bare Ru(10-10), etch step HF(g) → F (on 1 Ru) + H (on 3 Ru) (HF breaking its H-F bond), 0.92 nm² cell by r2SCAN+rVV10 (remark: r2SCAN+rVV10's magnetism here may be an artefact) => Bader charge on the reacting F atom in the transition state -0.67 e, Bader charge on the reacting H atom in the transition state 0.25 e